a free film of θ (C2/m) Al2O3 (with water at a chemical potential of -1.5 eV from a free molecule's energy at 0 K, from bulk and surface energies alone) was studied in r2SCAN+rVV10 (remark: this method missed its lab check), where its thickness below which it is more stable than the α (corundum, R-3c) phase (at that phase's density) equals 2.4 nm.